Within PBEsol on r2SCAN geometries, vacancy-mediated migration of Na in HfC (No. 225) (Hf-site substitutional–vacancy pair, vacancy also on the Hf site) (remark: the same calculation in r2SCAN missed its lab check; a lower path may be missing) is found to have an activation energy of diffusion at a fixed vacancy concentration of 2.72 eV.
Within optB86b-vdW on r2SCAN geometries, Ni migration by the vacancy mechanism in RuTi (Pm-3m) (on Ti's site, paired with a vacancy of Ti) (remark: the same calculation in r2SCAN missed its lab check; an upper bound) is found to have an activation energy of diffusion at a fixed vacancy concentration of 2.85 eV.
Within RPBE on r2SCAN geometries, vacancy-mediated migration of Sb in ZrB$_2$ (No. 191) (Zr-site substitutional–vacancy pair, vacancy also on the Zr site) (remark: the same calculation in r2SCAN missed its lab check; may not be converged with the cell's size; an upper bound) is found to have an activation energy of diffusion at a fixed vacancy concentration of 4.20 eV.
Vacancy-mediated migration of Ga in OsAl (No. 221) (Al-site substitutional–vacancy pair, vacancy also on the Al site) was studied in PBEsol on r2SCAN geometries (remark: the same calculation in r2SCAN missed its lab check; an upper bound), where its activation energy of diffusion at a fixed vacancy concentration equals 3.68 eV.
Vacancy-mediated migration of Sc in RhAl (No. 221) (Al-site substitutional–vacancy pair, vacancy also on the Al site) was studied in PBEsol on r2SCAN geometries (remark: the same calculation in r2SCAN missed its lab check), where its activation energy of diffusion at a fixed vacancy concentration equals 2.19 eV.
Vacancy-mediated migration of Ir in NbSi$_2$ (No. 180) (Si-site substitutional–vacancy pair, vacancy also on the Si site) was studied in RPBE on r2SCAN geometries (remark: the same calculation in r2SCAN missed its lab check), where its activation energy of diffusion at a fixed vacancy concentration equals 0.38 eV.
Vacancy-mediated migration of Mo in RuAl (No. 221) (starting from an Mo_Ru–V_Ru pair, whose minimum-energy arrangement puts Mo on the Al sublattice) was studied in optB86b-vdW on r2SCAN geometries (remark: the same calculation in r2SCAN missed its lab check; an upper bound), where its activation energy of diffusion at a fixed vacancy concentration equals 2.12 eV.
Within r2SCAN, vacancy-mediated migration of Os in HfN (No. 225) (Hf-site substitutional–vacancy pair, vacancy also on the Hf site) (remark: this method missed its lab check) is found to have an activation energy of diffusion at a fixed vacancy concentration of 2.60 eV.